compound  space group  case  theory  remark  result
ordered In$_{0.5}$Al$_{0.5}$P$_{0.5}$As$_{0.5}$  P3m1  neutral aluminum on the phosphorus site (next to 3 Al and 1 In), 36-atom host supercell  rVV10  doubtful: the moment doesn't fit the electron count, so bands are partly filled on this k-mesh  net spin magnetization integrated over the cell 1.635 μ_B; largest local spin magnetic moment μ$_{spin}$ 0.123 μ_B
BiSbI$_6$  R3  free-standing 2D crystal, 1 layer thick  MACE-MPA-0+D3(BJ) (machine-learned potential)  -  cleavage energy 0.20 J m-2
SnHfS$_2$Se$_2$  Pm  -  PET-MAD-S 1.6 (machine-learned potential)  doubtful: it includes the strain energy of another functional's geometry  E$_{form}$ -1.02 eV/atom
Ti7PtSi8  Pm  -  r2SCAN  -  near-Fermi-level density of states (DOS, window half-width ≈ 0.4 eV) 0.532 states/eV per atom